DFT results

Calculations on SiCl3 adsorbed on the Rh(111) surface with rev-vdW-DF2 (remark: this method missed its lab check) yield a ΔEf (vs. HCl(g), SiH4(g), H2(g)) of -4.22 eV.

Calculations on the Ta(NH3)F adsorbate on an ε-TaN(10-11) slab with N termination with RPBE//rev-vdW-DF2 (remark: the same calculation in rev-vdW-DF2 missed its lab check) yield a formation energy referenced to solid Ta and gas-phase HF, NH3 and H2 of -2.03 eV.

Calculations on SiIN(CH3)2 adsorbed on Si-terminated C49-TiSi2(021) (axes a < c < b) with RPBE//rev-vdW-DF2 (remark: the same calculation in rev-vdW-DF2 missed its lab check) yield an E_form relative to CH4, NH3, SiH4, HI and H2 gases of 1.11 eV.

Calculations on MoI on β-Mo2N(001) with both Mo and N atoms in the terminating layer with RPBE//rev-vdW-DF2 (remark: the same calculation in rev-vdW-DF2 missed its lab check) yield a ΔEf (vs. Mo(s), HI(g), H2(g)) of 0.14 eV.

With HSE06 (relaxed in HSE06), we obtain for an H2O impurity (one molecule, intact or as two OH) in amorphous InGaZnO4 from a 3 K/ps quench (at a site beside a void where it rests at charge 0 as two hydroxyls, with O bonded to In at 2.20 Å, In at 2.29 Å, In at 2.44 Å, and O bonded to Ga at 1.91 Å, Zn at 1.98 Å, Fermi level at the conduction band minimum, against water vapour) (remark: a learned potential made the glass; not checked against measurements, and a related check on crystals missed; without dispersion; one site in one model) a formation energy in charge state 0 of -0.95 eV.

Calculations on cyclo[CH(SiH)CHCHCHCH] adsorbed on Si-terminated TiSi(210) (axes b < c < a) with RPBE//rev-vdW-DF2 (remark: the same calculation in rev-vdW-DF2 missed its lab check) yield a ΔEf (vs. SiH4(g), CH4(g), H2(g)) of 6.62 eV.

With PBEsol on r2SCAN geometries, we obtain for titanium vacancy in amorphous TiB2 (site-averaged) (remark: not checked against measurements; a learned potential made the glass; sites were chosen for an easy hop of the host's atom) an E_form with bulk Ti as the reference of 3.67 eV.

Calculations on PF2 on Ni/Si-terminated NiSi(111) with r2SCAN+rVV10//rev-vdW-DF2 (remark: the same calculation in rev-vdW-DF2 missed its lab check) yield a ΔEf (vs. HF(g), PH3(g), H2(g)) of -1.77 eV.

Calculations on TiHI3/γ-TiAl(110) (Al-terminated) with rev-vdW-DF2 (remark: this method missed its lab check) yield a ΔEf (vs. Ti(s), HI(g), H2(g)) of -5.96 eV.

With HISS, we obtain for V_N defect in the interface region of Si3N4 on Si(001) (3.7 Å deep in amorphous Si3N4 measured from interface 1, site bonded to 3 Si atoms, Fermi level at the VBM of Si, N2 molecules as reservoir) (remark: one site in one model; not checked against measurements) a defect formation energy in charge state +1 of 4.31 eV, a defect formation energy in charge state 0 of 5.10 eV and a defect formation energy in charge state -1 of 6.09 eV.

Calculations on CH3N(C)CH2CH2N on Al/Ni-terminated NiAl(110) with r2SCAN+rVV10//rev-vdW-DF2 (remark: the same calculation in rev-vdW-DF2 missed its lab check) yield a ΔEf (vs. CH4(g), NH3(g), H2(g)) of 4.96 eV.

Calculations on oxygen vacancy in amorphous In–Ga–Zn–O (In:Ga:Zn = 2:3:1) (averaged across sites, EF at the CBM, relative to half the O2 energy) with HISS (remark: a learned potential made the glass; not checked against measurements) yield a formation energy in charge state +2 of 4.45 eV.